Computed values

formula, system, method, remark, reactive adsorption energy relative to the gas-phase molecule (negative = exothermic) [eV]
CF2 adsorbed on the clean anatase TiO2(101) surface, "coverage 0.86 per nm², reacted: split into CF (on O and Ti) and F (on Ti), 1 C-F bond opened", rev-vdW-DF2//r²SCAN+rVV10, not checked against measurements; other products may be lower, -2.19
"XeF2 on Ir(111) precovered with 0.25 ML O in fcc sites, (2×2) cell", "coverage 0.98 per nm², reacted: split into Xe (on Ir) and 2 × F (on Ir), 2 Xe-F bonds opened", vdW-DF2, not checked against measurements; other products may be lower, -3.89
CF adsorbed on β-Si3N4(0001) with 6.0 NH2 and 6.0 NH per nm², "coverage 0.67 per nm², reacted: CH2NF (with NH2 from the surface, on Si)", RPBE-D3//r²SCAN+rVV10, not checked against measurements; other products may be lower, -2.36
"SiMeCl3 adsorbed on bare Ge(100), with buckled dimers (p(2×2))", "coverage 0.78 per nm², reacted: split into SiCH3Cl2 (on Ge) and Cl (on Ge), 1 Si-Cl bond opened", rev-vdW-DF2//r²SCAN+rVV10, the same calculation in r2SCAN+rVV10 missed its lab check; other products may be lower, -1.40